Simulation summary

We ran r2SCAN+U, with faces that a learned potential relaxed and DFT didn't on HfCoF₆ (No. 148) and found that its formation energy of a 5 nm nanoparticle from MLIP-relaxed slabs (no DFT relaxation) is -3.368 eV per atom.